{"compound": "TaPt4Zn3", "space_group": "P4/mmm", "method": "r²SCAN", "density of states within about 0.4 eV of the Fermi energy [states/eV per atom]": 0.319}
{"compound": "Hf2ZrSn2Se10", "space_group": "P-3m1", "system": "neutral Se vacancy (site 4 of 5), 45-atom cell", "method": "r2SCAN+D3(BJ)", "remark": "doubtful: the moment doesn't fit the electron count, so bands are partly filled on this k-mesh", "total magnetic moment per cell [μ_B]": 1.861, "maximum site-projected spin moment [μ_B]": 0.346}
{"compound": "ZnSc3O", "space_group": "Pm-3m", "system": "point defect N_O, site fraction 1/7", "method": "vdW-DF3-opt2", "density of states within about 0.4 eV of the Fermi energy [states/eV per atom]": 0.510}
{"compound": "NaBa3RuO6", "space_group": "R-3c", "system": "Fe substituting for Ru, 1 in 4", "method": "HSE06", "remark": "not the ground state", "theoretical largest energy gap near the Fermi level [eV]": 2.503, "theoretical electronic gap between occupied and empty levels [eV]": 2.503, "total magnetic moment per cell [μ_B]": 12}
{"compound": "BiLaBa", "space_group": "I4/mmm", "system": "(100) slab, 7.4 Å thin film", "method": "PBEsol", "electron work function [eV]": 2.63}
{"compound": "SrZn2In", "space_group": "R3m", "system": "neutral B interstitial, 32-atom cell", "method": "BEEF-vdW", "density of states within about 0.4 eV of the Fermi energy [states/eV per atom]": 0.484}
{"compound": "BiYO4", "space_group": "C2/c", "system": "(010) slab, 16.6 Å thin film", "method": "PBEsol", "theoretical lowest direct bandgap [eV]": 0.907}
{"compound": "Zn20Fe2Ti", "space_group": "Fd-3m", "method": "r²SCAN", "bulk modulus B [GPa]": 114}
{"compound": "PdCeSb", "space_group": "P63/mmc", "method": "PBEsol", "lattice parameter a [angstrom]": 4.555, "unit cell dimension c [angstrom]": 7.778}
{"compound": "Pt2Ti2S3Se5", "space_group": "Pm", "system": "point defect Cl_S (site 3 of 3), doped with 16.7% chlorine", "method": "HSE06+D3(BJ)", "density of states within about 0.4 eV of the Fermi energy [states/eV per atom]": 0.269}
{"compound": "HgZnTe2", "space_group": "P1", "system": "Al substituting for Zn (site 1 of 3), 1 in 6", "method": "r²SCAN", "remark": "doubtful", "ΔE_sub [eV]": 0.79}
{"compound": "ZnHg2Se3", "space_group": "P3m1", "system": "point defect Va_Hg (q = 0) (site 1 of 2), supercell size: 24 atoms", "method": "LDA", "maximum site-projected spin moment [μ_B]": 0.018}